DFT results

r2SCAN+rVV10 run on hydroxylated (001) surface of monoclinic HfO2, bearing 7.6 bridging OH groups per square nanometre, reaction O-H* + TaCl5 → O-TaCl4* + HCl (first ligand exchange), surface supercell of 1.06 nm² (remark: other bonds change too) finished: zero-point vibrational energy (ZPVE) correction to the reaction energy between separated reactants and separated products = -0.09 eV
DD-RSH-CAM run on IGZO (R3m), In-site W (W_In) finished: zero-phonon line for hole capture in charge state +2 = 2.85 eV, reorganisation energy λ for hole capture by a centre of charge +2 = 1.09 eV, mean phonon energy of the q → q + 1 hole-capture transition with q = +2 = 76 meV, Huang–Rhys factor (lower bound) for hole capture in the +2 charge state = 14.3, classical activation energy for non-radiative capture of a hole by the defect with charge +2 = 0.71 eV, PL band maximum ħω_max for radiative capture of a VBM hole in charge state +2 = 1.76 eV
HSE06 run on SiO2/Si(001), added B atom (bonded to 3 O at 1.36 to 1.37 Å; 3.3 Å into the amorphous SiO2 from the interface) at a Si dangling bond (backed by three O) with B in place of the Si (charge 0; 3.3 Å into the amorphous SiO2 from the interface) in a stack (remark: one small model of the interface) finished: IAO atomic charge of boron in the electronic ground state = 0.73 e
r2SCAN+rVV10//rev-vdW-DF2 run on *CH2C → *CHC + *H on TaSi2(10-12) (Si-terminated) (remark: not checked against measurements) finished: surface reaction energy ΔE, each adsorbate in its own cell = -0.11 eV
optB88-vdW//rev-vdW-DF2 run on loss of one I atom from adsorbed Al(C2H5)2I to the Al/Sc-terminated Al3Sc(111) surface, leaving Al(C2H5)2* and I* (remark: this method puts whole depositions too far uphill; an adsorbate has partly split) finished: surface reaction energy ΔE, each adsorbate in its own cell = -0.04 eV
r2SCAN+rVV10 run on freestanding hexagonal BN monolayer with one B atom replaced by O and one H atom adsorbed next to it (remark: the same atoms are lower as another defect; depends on the cell's size; not checked against measurements) finished: pairing energy (positive = bound) for neutral pair from neutral constituents = 4.70 eV
r2SCAN+rVV10 run on a-SiO2 with 4.1 surface OH sites per nm², loss peak (mostly the O-H stretch of hydrogen-bonded OH bonded to Si; the lower in wavenumber of 2 such) in the infrared difference spectrum (after less before, reacting groups only, field normal to the surface, 20 cm-1 line width) of the step O-H* + SiMe3Cl → O-SiMe3* + HCl, simulation cell of 1.5 nm² (remark: not checked against measurements; one small patch, and a learned potential made the glass; the product may have lower forms) finished: IR intensity loss per cell (equivalent single line of the same peak height) = 31 km/mol
RPBE on rescaled rev-vdW-DF2 geometries run on O_Ti defect at a depth of 4.5 Å in Si-terminated C49-TiSi2(021), axes a < c < b, O relaxes off the site (remark: the same calculation in rev-vdW-DF2 missed its lab check on pure metals; the real surface would probably be partly covered by its own adatoms) finished: reaction energy for substituting O for Ti, consuming H2O(g) and releasing H2(g) and Ti(s) = 3.71 eV